First-principles data

Q: What does r2SCAN + spin-orbit coupling give for trigonal AgRhS₂ in P3m1?
A: The VB spin splitting is 75 meV and the conduction band spin-splitting energy is 55 meV.

Task: estimate the r2SCAN+rVV10 result for trigonal RbInPaCl₆ in P-31c.
Answer: valence band edge splitting ΔEv between spin channels 1.66 eV and fully spin-polarised energy range at the bottom of the conduction band 0.30 eV

Task: estimate the DFT (r2SCAN) result for orthorhombic Cr₅Ga in Cmmm.
Answer: convex hull distance ΔE_hull 5 meV per atom, E_coh 3.43 eV atom⁻¹ and ρ_calc 6.92 g/cm^3

Q: What does DFT (r2SCAN) give for monoclinic Mg₄GaSn in C2/m?
A: The ωp is 7.35 eV, the root-mean-square Fermi velocity is 10.6 ×10⁵ m/s, the ρ0λ product is 10.4 ×10⁻¹⁶ Ω m², the plasma frequency along the direction where it is lowest is 7.07 eV, the largest intraband plasma frequency is 7.67 eV and the figure of merit ρλ along the optimal transport axis is 9.72 ×10⁻¹⁶ Ω m².

Task: estimate the DFT (r2SCAN) result for monoclinic NaNb₁₀O₁₈ in P2₁/c.
Answer: nearest-neighbour Nb–O distance 1.94 Å and nearest-neighbour Na–O distance 2.73 Å

Task: estimate the r2SCAN+U result for FeTiNbO6 in P42nm.
Answer: O 2p PDOS per atom integrated over occupied states 5.0 and oxygen 2p band centre (filled states only, valence band top at zero) -2.73 eV

Task: estimate the r2SCAN shifted to the HSE06 gap result for monoclinic RaHf(PO₄)₂ in C2/m.
Answer: n∞ 1.66, clamped-ion dielectric permittivity ε(∞) 2.76, refractive index at a wavelength of 589 nm 1.68, optical anisotropy Δn in the long-wavelength limit 0.032, refractive-index anisotropy at 589 nm 0.034 and Abbe coefficient 63

Task: estimate the DFT (r2SCAN) result for orthorhombic PaCo₂SiC in Cmcm.
Answer: ⟨q_Bader⟩(Pa) 1.95 e, ⟨q_Bader⟩(Co) -0.20 e, ⟨q_Bader⟩(Si) -0.10 e and ⟨q_Bader⟩(C) -1.45 e